First-principles data

At the r2SCAN meta-GGA level, an O atom (bonded to 1 In, 1 Ga and 2 Zn; 3.40 Å from the defect) at an O vacancy (charge +2; the missing O was bonded to 3 In; nearest metals In at 2.1 Å, In at 2.2 Å, In at 2.2 Å, Zn at 3.0 Å and In at 3.2 Å) in amorphous InGaZnO4 (remark: not checked against measurements; a learned potential made the glass; without the cell's charged background, about 0.2 eV higher per unit of positive charge; with the core hole its sign may differ) shows an O 1s BE shift (initial state only) vs. mean O BE of the defect-free film of 0.80 eV and an initial-state contribution to the O 1s binding energy shift, referenced to the same atom with no defect present of -0.09 eV.

According to rev-vdW-DF2//r2SCAN+rVV10, isopropoxodimethylaluminium adsorbed on a full inhibitor layer of (dimethylamino)trimethylsilane (bound by SiMe3(NMe2) + H* → SiC3H9* + C2H7N; 2.8 per nm²), less one molecule per cell, on a-SiO2 (4.1 OH/nm²) (slab cell with a surface area of 1.45 nm²) (remark: not checked against measurements; one patch of a glass that a learned potential made; the slab has a lower form) has a molecular E_ads, negative for exothermic adsorption of -0.90 eV.